[r²SCAN] UOs4B4 in I4_1/acd: average volume per atom = 11.9 Å³/atom
[r²SCAN] Sr2BN2Cl in Pnma: elastic stiffness constant C44 = 24.0 GPa, elastic stiffness constant C55 = 14.3 GPa, elastic stiffness constant C66 = 23.9 GPa
[r²SCAN] K5Cd3F12 in P-62m: local magnetic moment on Cd = 0.07 μB
[r2SCAN+rVV10] C18H10O4 in P-1: average Bader charge of C = 0.21 e, average Bader charge of H = 0.09 e, average Bader charge of O = -1.18 e
[HSE] KBaNpS4 in I4mm: calculated lowest direct bandgap = 1.51 eV
[r2SCAN shifted to the HSE06 gap] TlHg2PdF8 in P-1: index of refraction at 589 nm along a principal axis tilted 16° from a = 1.85, principal refractive index at 589 nm (axis inclined 38° to c) = 1.91, 589 nm refractive index along an indicatrix axis inclined at 41° to b = 2.00
[r²SCAN] SrAg4Bi2 in R-3m: occupation n_4d per Ag atom = 9.9, centre of gravity of the occupied Ag 4d states with respect to the Fermi energy = -4.99 eV, occupation n_6s per Bi atom = 1.8, centre of gravity of the occupied Bi 6s states with respect to the Fermi energy = -11.41 eV, occupation n_6p per Bi atom = 4.3, centre of gravity of the occupied Bi 6p states with respect to the Fermi energy = -2.73 eV
[r2SCAN+rVV10] WMo2Te2Se4 in P3m1: NN Mo–Se separation = 2.54 Å, NN W–Se separation = 2.55 Å, NN Mo–Te separation = 2.69 Å
[r²SCAN] Y4Mg3Ni2 in P2/m: interband part of Im ε(ω) at a photon energy of 3 eV = 10, interband part of Im ε(ω) at a photon energy of 5 eV = 4.8
[r²SCAN] CaCu2In9 in I4_1/amd: average volume per atom = 24.3 Å³/atom
[r2SCAN+rVV10] C9H12BrN3O4S in P-1: CBM effective mass = 18.00 m_e
[r2SCAN+rVV10] Cs4PmAc3S8 in R-3m: CBM effective mass = 0.61 m_e
[r²SCAN] Zr2As2SeS in Imm2: V_zz(S) = -1.43 ×10²¹ V/m², EFG asymmetry (S) = 0.06, S quadrupolar coupling magnitude = 2.40 MHz, highest S NQR frequency = 1.20 MHz
[r2SCAN+SOC] Y2GeCl2 in R-3m: spin-splitting energy ΔE (VB) = 0.00 meV, spin-splitting parameter α of the valence band = 0.00 eV Å, conduction band spin-splitting energy = 0.00 meV, spin-splitting parameter α of the conduction band = 0.00 eV Å
[r2SCAN+SOC] Hf3MnPt12 in P4/mmm: magnetocrystalline anisotropy K = -0.47 MJ/m³, magnetic anisotropy energy (MAE) = -0.74 meV per magnetic atom, spin contribution to the magnetization = 0.23 T
[r²SCAN] SrZn2Al2 in I4/mmm: ρλ product along the least favorable axis = 15.1 ×10⁻¹⁶ Ω m²
[r²SCAN] TaFeCoNi in Pmmm: V_zz(Ta) = 1.69 ×10²¹ V/m², EFG asymmetry (Ta) = 0.50, Ta quadrupolar coupling magnitude = 129 MHz, highest Ta NQR frequency = 27.0 MHz, V_zz(Fe) = 2.82 ×10²¹ V/m², EFG asymmetry (Fe) = 0.13
[r²SCAN] Ca2NiRh4As3 in P-4m2: volume dependence of the magnetic moment, ∂ln m/∂ln V = 1.61, hydrostatic bulk modulus = 136 GPa
[r2SCAN+U] Zn2Mn(PO4)2 in P-1: θ_CW = 0.23 K
[r²SCAN] Nb4ZnC2As in P-6m2: average Bader volume per Nb atom = 13.3 Å³, average Bader volume per Zn atom = 19.5 Å³, average Bader volume per C atom = 11.7 Å³, average Bader volume per As atom = 19.4 Å³
[r²SCAN] Ca2PdPt4Sn3 in P-4m2: unscreened plasma energy of the conduction electrons = 3.83 eV, position of the lowest plasmon resonance = 11.67 eV, quasi-static Q_LSPR (−ε_1/ε_2) at 633 nm = 0.45, percentage of solar radiation absorbed by an opaque slab = 39 %, luminous transmittance T_lum for a 10 nm thin film = 34 %, bandwidth of hyperbolic dispersion = 0.00 eV
[r2SCAN+U shifted to the HSE06 gap] Sr6CoRu2O12 in C2/m: calculated absorption onset energy minus bandgap = 0.02 eV, threshold energy for direct absorption of 10 per micrometer = 1.83 eV, α_dir(589 nm) = 5.6 per μm, ideal solar cell efficiency for a 0.5 μm thick absorber with direct absorption only = 27.6 %
[HSE] CeLuCu2O2S2 in P4mm: calculated lowest direct bandgap = 2.33 eV
[r²SCAN] Na3AgNp3S8 in R-3m: average volume per atom = 23.9 Å³/atom